Computed values

At the r2SCAN meta-GGA level, Zn8TeSe2S5 in C2 shows a r2SCAN electronic dielectric constant of 6.02.

According to r2SCAN meta-GGA, Li3Ga3Te2S4 in I-42d has a r2SCAN electronic dielectric constant of 5.44.

At the r2SCAN meta-GGA level, Na3Zn2Al3S8 in P-4 shows a r2SCAN electronic dielectric constant of 4.16.

According to r2SCAN meta-GGA, Na5Mg6Zn4Al5S20 in Cm has a r2SCAN electronic dielectric constant of 4.65.